B₂N₄Sr₃ [Immm, no. 71]
functional: r2SCAN
energy separation ΔE to the next valence band: 0.73 eV

AuPd₃Sr₂ [R-3m, no. 166]
functional: r2SCAN
lightness in the CIE L*a*b* color space: 81
redness (a*): -3
CIELAB b*: 8
C*: 9

CePu₂Rb₂S₆ [C2/m, no. 12]
functional: r²SCAN+rVV10
absolute value of the spin moment μ_S at the Ce site (SOC included): 0.72 μB
absolute value of the spin moment μ_S at the Pu site (SOC included): 4.30 μB
total spin magnetic moment with spin-orbit coupling: 9.68 μB per formula unit

N₂Sr [I4/mmm, no. 139]
functional: r2SCAN
ratio of bulk modulus to shear modulus: 1.98
longitudinal speed of sound: 5.51 km/s
transverse wave speed c_T: 3.03 km/s
Debye velocity: 3.37 km/s
Debye temperature θ_D: 403 K
κ_ph,min: 1.0 W/m·K

Co₃MgSb₃Ta₂ [Cc, no. 9]
functional: r2SCAN
enthalpy of formation: -0.36 eV atom⁻¹

C16H18Br2N2NiO2S4 [P-1]
functional: r²SCAN+rVV10
electron occupation of the 2p subshell per carbon atom: 2.5
occupied C 2p band center relative to the valence band maximum: -6.11 eV
electron occupation of the 2p subshell per oxygen atom: 3.9
occupied O 2p band center relative to the valence band maximum: -5.96 eV
electron occupation of the 3p subshell per sulfur atom: 4.3
occupied S 3p band center relative to the valence band maximum: -2.89 eV

Br₃KTi [P1, no. 1]
functional: r²SCAN+U+rVV10
ratio of bulk modulus to shear modulus: 2.16
longitudinal speed of sound: 2.66 km/s
transverse wave speed c_T: 1.42 km/s
Debye velocity: 1.59 km/s
Debye temperature θ_D: 152 K
κ_ph,min: 0.32 W/m·K

DyLiRhSb [F-43m, no. 216]
functional: HSE06
remark: 4f levels left out
theoretical smallest direct band-gap energy E_g,dir: 1.35 eV
theoretical E_g (with SOC): 1.04 eV
theoretical direct band gap with SOC: 1.33 eV

Cl₆CrNaZn [P-31c, no. 163]
functional: r²SCAN+U shifted to the HSE06 gap
n_∞: 1.82
high-frequency relative permittivity: 3.32
optical constant n at 589 nm: 1.86
long-wavelength refractive-index anisotropy: 0.038
Δn at 589 nm: 0.044
ν_d: 27

B₁₂CaY [P4/mmm, no. 123]
functional: r2SCAN
450 nm reflectance: 29 %
550 nm reflectance: 20 %
633 nm reflectance: 13 %
650 nm reflectance: 12 %

C₁₂H₁₄N₆Ni [P-1, no. 2]
functional: r²SCAN+rVV10
minimum N–H interatomic distance: 1.03 Å
minimum C–H interatomic distance: 1.08 Å
minimum C–N interatomic distance: 1.16 Å
first-neighbor distance r(C–C): 1.39 Å
minimum Ni–C interatomic distance: 1.83 Å

HgPbSr [P6₃mc, no. 186]
functional: r2SCAN
450 nm reflectance: 62 %
550 nm reflectance: 67 %
633 nm reflectance: 63 %
650 nm reflectance: 62 %

Ce₂Cs₂PaSe₆ [C2/m, no. 12]
functional: r²SCAN+rVV10
electron effective mass along a: 20 m_e
electron effective mass along b: 22 m_e

B₂IrMo₂ [Immm, no. 71]
functional: r2SCAN
lightness in the CIE L*a*b* color space: 82
redness (a*): -2
CIELAB b*: 3
C*: 4

B₃CaMo [P2₁/m, no. 11]
functional: r2SCAN
elastic modulus c46: 14.6 GPa

AtH₂La [Pmmn, no. 59]
functional: r2SCAN
minimum La–H interatomic distance: 2.34 Å
minimum H–At interatomic distance: 3.14 Å